Computed values

## TlBiSe2 (R-3m), at 3 GPa
LAK results
calculated energy band gap: 0.77 eV

## ScPb2SbO6 (P4/mmm), P4/mmm order with 67% unlike pairs
r²SCANh results
calculated energy band gap: 3.35 eV

## MoVSe4 (Cmmm)
DFT-PBE results
calculated energy band gap: 0.00 eV

## In2Te5 (I4/m), +0.75% uniaxial strain along [001]
DFT (LDA) results
remark: doubtful: the k-points may have missed a band edge, or a crossing of bands
calculated energy band gap: 0.77 eV